1. the gas-phase reaction Al(CH3CH(CH3)O)(CH3)2 + Si(OH)3(Si(OH)3) → Al(Si(OH)3)(CH3)2 + Si(OH)3(OCH(CH3)2), second reactant: a molecular model of an oxygen vacancy, which is an Si-Si bond; surface modeled: silica: r2SCAN-D4//ωB97X-D3(BJ) (remark: not checked against measurements; another of the model's groups binds in the highest saddle, which may lie too low) singlet TS enthalpy at 298 K with respect to the isolated reactants (step 2 of 2) -28.9 kJ mol⁻¹
2. gas-phase ligand exchange MoH2Cp2 + AlCl3 → MoH2CpCl + AlCpCl2: PBE0-D3(BJ)//ωB97X-D3(BJ) (remark: not checked against measurements) singlet TS enthalpy at 298 K with respect to the isolated reactants (step 2 of 2) 89.2 kJ mol⁻¹
3. vapor-phase conversion of RhCl(CO) into Rh(NH2)2Cl(CO) via N2H4 oxidative addition: PW6B95-D3(BJ)//ωB97X-D3(BJ) (remark: the same calculation in ωB97M-V missed its lab check on activation energies; part of the path wasn't followed, so the barrier may be higher; a far lower saddle may exist) transition-state enthalpy at 298 K (relative to the separated reactants, triplet path) 52.3 kJ/mol
4. vapor-phase SiH2 insertion into a bond of MoO2Br2 producing MoO2(SiH2Br)Br: r2SCAN-D4//ωB97X-D3(BJ) (remark: the same calculation in ωB97M-V missed its lab check on activation energies) singlet TS enthalpy at 298 K with respect to the isolated reactants (step 2 of 2) -177.8 kJ mol⁻¹
5. gas-phase silylation Ir(EtCp)(cod) + SiH4 → Ir(SiH3)(cod) + EtCpH, EtCpH: 1-ethylcyclopentadiene, cod: 1,5-cyclooctadiene: PBE0-D3(BJ)//ωB97X-D3(BJ) (remark: not checked against measurements) singlet TS enthalpy at 298 K with respect to the isolated reactants (step 2 of 2) 105.2 kJ mol⁻¹
6. Ir(CH2CHCH2)(CO)3 + Si2H6 → Ir(SiH3)(CO)3 + SiH3CH2CHCH2 (silylation, gas phase): r2SCAN-D4//ωB97X-D3(BJ) (remark: not checked against measurements; DFT didn't confirm the whole path; part of the path wasn't followed, so the barrier may be higher) singlet TS enthalpy at 298 K with respect to the isolated reactants (step 2 of 2) 73.0 kJ mol⁻¹
7. gas-phase oxygen transfer Ru(PhEt) + N2O → RuO(PhEt) + N2, PhEt: ethylbenzene: r2SCAN-D4//ωB97X-D3(BJ) (ωB97X-V for some structures) (remark: the same calculation in ωB97M-V missed its lab check on activation energies; a lower saddle may exist) enthalpy of the activated complex at 298 K relative to the separated-reactant asymptote (triplet route, elementary step 1 of 2) -45.8 kJ mol⁻¹
8. gas-phase ligand exchange Pt(MeCp)(CH3)3 + AlH(CH3)2 → PtH(MeCp)(CH3)2 + Al(CH3)3: r2SCAN-D4//ωB97X-D3(BJ) (remark: not checked against measurements) singlet TS enthalpy at 298 K with respect to the isolated reactants (step 2 of 2) -12.9 kJ mol⁻¹